First-principles data

With PBEsol, we obtain for NbCo2Pt [P4/mmm] a DOS near EF (about ±0.2 eV) of 0.542 states/eV per atom, a mean Fermi speed of 3.058 10⁵ m/s, a spin polarization around the Fermi energy of -33.90 % and a highest spin magnetic moment among all atomic sites of 0.450 Bohr magnetons. With LDA, we obtain for ZrTaNb2N4 [P3m1] (under biaxial strain of +1.2% in the (0001) plane) a DOS near EF (about ±0.2 eV) of 0.231 states/eV per atom, an E_strain of 6.718 meV/atom and an avg. in-plane stress (+ = tension) of 8.388 GPa. Calculations on InGaAl2N4 [P-4m2] with LDA yield an enthalpy of formation of -1.09 eV/atom. With PET-OMAD-S (machine-learned potential), we obtain for NiGaZn2 [P4/mmm] (+1% biaxial strain in the (001) plane) an atomic volume of 13.7 Å³ per atom. With LDA, we obtain for SnGeO4 [Cmmm] (-1% biaxial strain in the (001) plane) a lowest zone-center optical phonon frequency (negative if imaginary) of 121.5 cm-1. Calculations on Cs2PbGeO4 [C2] with LDA (remark: doubtful: it includes the strain energy of another functional's geometry) yield an enthalpy of formation of -1.76 eV/atom. With MACE-MPA-0 (machine-learned potential), we obtain for PbSi2 [I-4m2] an atomic volume of 26.8 Å³ per atom. Calculations on Cs2Pb2Br3I3 [Pmmm] (at 1 gigapascals) with r2SCAN yield a CBM effective mass of 0.17 m_0. Calculations on HgCd3S2Se2 [Pmm2] with PBEsol yield a theoretical bandgap energy of 0.25 eV. Calculations on Hg2Zn2Se2TeS [P3m1] with optB88-vdW yield an enthalpy of formation of -0.43 eV/atom. With PET-OMAD-S (machine-learned potential), we obtain for TaV2RuCN3 [P3m1] a c44 of 186.5 GPa. Calculations on Cs2AuSbI6 [P4/mmm] with MACE-MPA-0 (machine-learned potential) yield an enthalpy of formation of -0.91 eV/atom.